Calculated properties

## rhombohedral Ca$_2$PI in R-3m, no. 166
r²SCAN+rVV10 results
modulus of rigidity: 25 GPa
tensile modulus: 62 GPa

## NiZnSb2 in P-3m1
r2SCAN results
modulus of rigidity: 39.9 GPa
tensile modulus: 104 GPa

## rhombohedral TiMoCrB$_6$ in R3m, no. 160, spin-restricted
r2SCAN results
crystallographic density D$_x$: 5.68 g/cm^3
E$_{coh}$ per atom: 6.27 eV/atom
electronic density of states at the Fermi level N(E$_F$): 0.34 per eV per atom

## Pd5PtBi4 in Pmm2, no spin
r2SCAN results
E$_f$: -0.2 eV/atom